{"formula": "SnAsSe₃", "sg": "P6₃mc, No. 186", "case": "freestanding sheet, 1 ML", "xc": "r2SCAN+D3(BJ)", "density of states within about 0.2 eV of the Fermi energy [states/eV per atom]": 0.485}
{"formula": "MoRh2Co", "sg": "I4/mmm", "case": "(100) surface, 3.8 Å film", "xc": "DFT (PBEsol)", "density of states within about 0.2 eV of the Fermi energy [states/eV per atom]": 1.353, "maximum local spin moment [μB]": 0.000}
{"formula": "nickel gallium phosphide Ni₂GaP", "sg": "P2₁/c, No. 14", "case": "(010) surface plane, 8.4-Å-thick slab", "xc": "BEEF-vdW", "density of states within about 0.2 eV of the Fermi energy [states/eV per atom]": 0.578}
{"formula": "Nb-Ga compound Nb₅Ga₃", "sg": "I4/mcm, No. 140", "case": "(101) surface plane, 9.0-Å-thick slab", "xc": "r2SCAN meta-GGA", "density of states within about 0.2 eV of the Fermi energy [states/eV per atom]": 0.840}
{"formula": "Mg-Pd-Ga compound MgPdGa", "sg": "Pnma, No. 62", "case": "(010) surface plane, 8.3-Å-thick slab", "xc": "HSE06 hybrid DFT", "remark": "doubtful", "density of states within about 0.2 eV of the Fermi energy [states/eV per atom]": 0.259}
{"formula": "ordered Sr₂.₅Ca₀.₅Zn₂", "sg": "P4/mmm, No. 123", "xc": "BEEF-vdW", "density of states within about 0.2 eV of the Fermi energy [states/eV per atom]": 0.832}
{"formula": "Ta-Ni compound Ta₃Ni₂", "sg": "I4/mmm, No. 139", "xc": "DFT (PBEsol)", "density of states within about 0.2 eV of the Fermi energy [states/eV per atom]": 0.751, "Voigt–Reuss–Hill shear modulus [GPa]": 61.20, "E_VRH [GPa]": 168.1, "elastic constant C11 [GPa]": 262.6, "elastic constant C12 [GPa]": 229.4, "elastic constant C13 [GPa]": 180.0}
{"formula": "V-W compound V₂W", "sg": "P6₃/mmc, No. 194", "case": "(10-10) surface plane, 12.7-Å-thick slab", "xc": "DFT-LDA", "density of states within about 0.2 eV of the Fermi energy [states/eV per atom]": 0.938}
{"formula": "Nb2CrRu", "sg": "P4/mmm", "case": "(110) surface, 8.7 Å film", "xc": "r2SCAN meta-GGA", "remark": "doubtful: the cells may be in different spin or electronic states, so their differences needn't come from the stated change", "density of states within about 0.2 eV of the Fermi energy [states/eV per atom]": 1.032}
{"formula": "Hf-Fe-Pt-Al compound HfFePtAl", "sg": "F-43m, No. 216", "case": "(110) surface plane, 10.9-Å-thick slab", "xc": "mBEEF", "density of states within about 0.2 eV of the Fermi energy [states/eV per atom]": 0.598, "spin polarization near E_F [%]": -11.38, "maximum local spin moment [μB]": 2.595}
{"formula": "Ru-Ni compound Ru₅Ni₃", "sg": "P-6m2, No. 187", "xc": "GAM", "density of states within about 0.2 eV of the Fermi energy [states/eV per atom]": 1.248}
{"formula": "potassium rhodium arsenide KRh₂As₂", "sg": "I4/mmm, No. 139", "xc": "HSE06 hybrid DFT", "density of states within about 0.2 eV of the Fermi energy [states/eV per atom]": 0.240}
{"formula": "LaPt2Zn2", "sg": "I4/mmm", "case": "(100) surface, 8.0 Å film", "xc": "HISS", "remark": "doubtful", "density of states within about 0.2 eV of the Fermi energy [states/eV per atom]": 0.369}
{"formula": "Fr2WOCl5", "sg": "I4mm", "xc": "r2SCAN meta-GGA", "density of states within about 0.2 eV of the Fermi energy [states/eV per atom]": 0.517}
{"formula": "palladium gold tin antimonide PdAuSnSb", "case": "film, in (11-20) orientation,, t ≈ 8 Å, outermost Sn atoms replaced with Si", "xc": "optB88-vdW", "density of states within about 0.2 eV of the Fermi energy [states/eV per atom]": 0.374}
{"formula": "W-Rh compound WRh₃", "sg": "P6₃/mmc, No. 194", "case": "(10-10) surface plane, 9.4-Å-thick slab", "xc": "HSE06 hybrid DFT", "density of states within about 0.2 eV of the Fermi energy [states/eV per atom]": 0.596}